Formula  Space group  Functional  Remark  net spin moment [μB/atom]
TiNbCu intermetallic  P4/nmm, no. 129  r2SCAN  -  0.0
PtCd$_{15}$Hg$_8$Se$_{16}$S$_8$  P1, no. 1  r2SCAN+rVV10  -  0.0
SiC3P4O12N8H20  P1  HSE06+D3  -  0.0
La2Rh4Sb3  Cmce  r2SCAN  -  0.0
Tb4CBi2  I4/mmm  r2SCAN  4f moments left out  0.0
HgAu2SnSe3S  Cm  r2SCAN+rVV10  -  0.0
copper mercury indium telluride (CuHgInTe$_3$)  Cc, no. 9  r2SCAN+rVV10  -  0.0
MoFe2 Laves phase  P63/mmc  r2SCAN  -  1.8
strontium copper titanium oxide (Sr$_7$Cu$_8$TiO$_{16}$)  I4/mmm, no. 139  r2SCAN+U  the magnetic order is undecided  0.0
copper iridium oxide (Cu$_2$IrO$_5$)  C2/c, no. 15  r2SCAN  -  0.0
scandium hafnium oxide (ScHf$_7$O$_{16}$)  Fm$\bar{3}$m, no. 225  r2SCAN  -  0.0
TeSe$_5$  C2, no. 5  r2SCAN+rVV10  -  0.0